PNO in Cc | HSE06 | unit-cell edge length a 6.615 Å | unit-cell parameter b 6.623 Å | cell length c 4.638 Å | ρ_calc 2.643 g cm⁻³ | mean distance to the closest neighbouring atom 1.569 Å | conventional unit-cell parameter β 131.1 degrees
AgCsTe in P-6m2 | PBEsol | θD^el 161.0 K
NiAs-type PtSn in P63/mmc, -0.75% biaxial strain in the (0001) plane | PET-OMat-S (machine-learned potential) (remark: without LO-TO splitting) | highest Γ-point phonon frequency 177 cm⁻¹
Cu3In2FeS6 in C2 | HSE06 (remark: not the ground state; doubtful: it includes the strain energy of another functional's geometry) | excess enthalpy over a mechanical mixture of P-4m2 CuInS2 and P-4m2 CuFeS2 -183.7 meV/atom
HgCdZn2S4 in P-42m | rev-vdW-DF2 | volume per atom 23.0 Å^3/atom
AlLuLa2O6 in R-3 | PBEsol | G_Hill 35.80 GPa | Hill Young's modulus EH 100.2 GPa | elastic tensor component C11 278.3 GPa | elastic tensor component C12 133.9 GPa | elastic tensor component C13 99.54 GPa | elastic tensor component C33 267.6 GPa
MoZrS3Te in P3m1, pressurized to 4 GPa | rVV10 | N(E) within ~0.2 eV of EF 0.470 states/eV per atom | spin polarization near the Fermi level 43.68 % | maximum site-projected spin moment 0.281 μB
Ga4Sb3P in P-43m, -4.5% uniaxial deformation along [111] | LAK | N(E) within ~0.2 eV of EF 0.013 states/eV per atom | strain energy 19.81 meV/atom | uniaxial stress (+ tensile, − compressive) -4.979 GPa
VGe2I6 in C2/m | r2SCAN+rVV10 (remark: without LO-TO splitting) | highest Γ-point phonon frequency 200 cm⁻¹
Ge2TeS2Se in Cm | rVV10 | average nearest-neighbor distance around S (CN = 2) 2.292 Å | average nearest-neighbor distance around Te (CN = 2) 2.621 Å
cesium hexafluoroaurate (CsAuF6) in R-3m, (0001)-plane biaxial strain: +0.5% | r2SCAN+SOC | volume per atom 18.7 Å^3/atom
Na2MnSnBr6 in R3 | PBEsol (remark: without LO-TO splitting) | highest Γ-point phonon frequency 162 cm⁻¹
wurtzite MgSe in P63mc | r2SCAN | lowest q = 0 optical phonon frequency ν_opt (minus sign if imaginary) 60.67 cm⁻¹
Zn2AgMo in P4/mmm | HSE06 | computed VBM–CBM gap 0.00 eV
AlPdRuMn in F-43m, lattice fixed to that of MnRuNiAl | HSE06 | magnetization M 1.09 μ_B/atom
Co2ZrP2 in P-3m1, pressurized to 4.5 GPa | PBEsol+DMFT | computed VBM–CBM gap 0.00 eV
AgAuO2 in Cmcm | r2SCAN (remark: doubtful: it relaxed to a cell whose proportions differ from the given one's by over 8%) | volume per atom 15.0 Å^3/atom
SnTiMg2 in P4/mmm | PBEsol | volume per atom 19.4 Å^3/atom
Pb2SrTe3 in P-3m1 | PET-MAD-S 1.6 (machine-learned potential) | compression modulus 38 GPa
Zn3Zr4Ti in P4/mmm | HSE06 | computed VBM–CBM gap 0.00 eV
HgI2Br in P1 | SCAN+rVV10 | formation energy per atom -0.54 eV per atom
In2Al2GaBAs6 in Cm | LDA (remark: doubtful: it includes the strain energy of another functional's geometry) | formation energy per atom -0.17 eV per atom
Mo3TiS2Se6 in P3m1, (0001)-plane biaxial strain: -3% | r2SCAN+rVV10 | N(E) within ~0.4 eV of EF 0.154 states/eV per atom
In3Ti4 in P6/mmm | SevenNet-0 (machine-learned potential) | compression modulus 132 GPa